Computed values

rSCAN run on LiCo3Fe3SiGe3 (space group R3m) (remark: doubtful: it includes the strain energy of another functional's geometry) finished: energy of mixing from LiCo3Fe3Ge4 and LiCo3Fe3Si4 in the R3m structure = -6.728 meV/atom